Computed values

compound  case  theory  remark  result
α-quartz SiO2  oxygen vacancy, charge +1, spin 1/2, about C1 symmetry, nucleus: O with 2 Si at 1.61 to 1.62 Å, 3.47 Å from the atom with the most spin  r2SCAN on HSE06 geometries  this charge is never the stable one  ¹⁷O NQCC -5.15 MHz; atomic spin population (Voronoi partitioning) 0.002 electrons
m-HfO2  interstitial titanium, charge -1, spin 1/2, about C1 symmetry, nucleus: O with 4 Hf at 2.12 to 2.24 Å, 4.53 Å from the atom with the most spin  r2SCAN on HSE06 geometries  the sign means little, as η is near 1  ¹⁷O NQCC -0.54 MHz